DFT (r2SCAN) gives a 2D form of cadmium(II) bromide (-1% uniaxial strain in its plane, at right angles to a shortest lattice vector) (remark: without LO-TO splitting) a highest zone-center phonon frequency of 182 cm-1.
DFT (PBEsol) gives WRu2Zn (P4/mmm) (remark: without LO-TO splitting) a highest zone-center phonon frequency of 221 cm-1.
MACE-MPA-0 (machine-learned potential) predicts that Cu2CoAl4 (P4/mmm) (remark: without LO-TO splitting) has a highest zone-center phonon frequency of 346 cm-1.
SevenNet-0 (machine-learned potential) gives V4NiGaC2 (P-6m2) (remark: without LO-TO splitting) a highest zone-center phonon frequency of 526 cm-1.
PET-OMat-S (machine-learned potential) gives YFe3Ni2 (P6/mmm) (remark: without LO-TO splitting) a highest zone-center phonon frequency of 284 cm-1.
MACE-MPA-0 (machine-learned potential) gives BaCa2ZnSnSiO8 (P3) (remark: without LO-TO splitting) a highest zone-center phonon frequency of 867 cm-1.
PET-OMat-S (machine-learned potential) gives Mg2RhAl (P63/mmc) (remark: without LO-TO splitting) a highest zone-center phonon frequency of 337 cm-1.
HSE06+D3 predicts that Ga2TeSe (P63mc) (remark: without LO-TO splitting) has a highest zone-center phonon frequency of 297 cm-1.